formula; symmetry; system; method; remark; surface energy [J/m^2]; expt.
CaPd2As2; I4/mmm; (100) surface, 8.7 Å film; PET-OMat-S (machine-learned potential); -; 0.66; -
rutile-type silicon(IV) oxide(001) surface; -; 6.7 Å thick film; PBEsol+D3; doubtful: it includes the strain energy of another functional's geometry; 3.40; SiO2 (amorphous): mean surface energy = 0.259 J/m² (296 K, heat of solution)
rhombohedral Br1 K1 O3(11-20) surface; #160; 8.9 Å thick film; PET-OMat-S (machine-learned potential); -; 0.11; -
Ti2VN3; I4/mmm; (001) surface, 12.5 Å film; PBEsol; -; 1.18; -